Computed values

Compound  Symmetry  System  Method  Remark  Result
diamond cubic Si  Fd-3m  In on Si's site next to Pt on Si's site, net spin 0 μB at charge +1 and 1 μB at charge 0  HISS  from an extrapolated curve; such barriers missed their lab check, and real ones can be far lower  classical capture barrier from the configuration-coordinate curves (electron capture at charge +1) 0.98 eV
4H-SiC  -  Ga replacing Si paired with vanadium replacing Si, on the hexagonal site of Si and the quasi-cubic site of Si, net spin 0 μB at charge 0 and 1 μB at charge -1  hybrid DFT (HSE06)  such barriers missed their lab check, and real ones can be far lower  classical capture barrier from the configuration-coordinate curves (electron capture at charge 0) 1.09 eV; Marcus capture barrier (electron capture at charge 0) 1.07 eV; classical capture barrier from the configuration-coordinate curves (hole capture at charge -1) 1.12 eV; Marcus capture barrier (hole capture at charge -1) 0.99 eV
HfZrO$_4$  Pc  Ge$_{Hf}$ center, net spin 0 μB at charge 0 and 1 μB at charge -1  hybrid DFT (HSE06)  one charge is never the lowest (negative U); one vibration describes it poorly; the host also self-traps holes; such barriers missed their lab check, and real ones can be far lower  classical capture barrier from the configuration-coordinate curves (hole capture at charge -1) 2.44 eV
monoclinic ZrO$_2$  -  Pt$_{Zr}$ center, net spin 1 μB at charge -1 and 0 μB at charge -2, in a metastable form at charge -2  HISS  one charge is never the lowest (negative U); the host also self-traps holes; such barriers missed their lab check, and real ones can be far lower  classical capture barrier from the configuration-coordinate curves (hole capture at charge -2) 2.42 eV; Marcus capture barrier (hole capture at charge -2) 1.87 eV